DFT results

r²SCAN+rVV10 predicts that calcium manganese iodide (CaMnI4) [C2/m, no. 12] has a volume per atom of 36.9 Å³/atom. DFT (r2SCAN) predicts that WFeB [Pnma] has a volume per atom of 10.5 Å³/atom.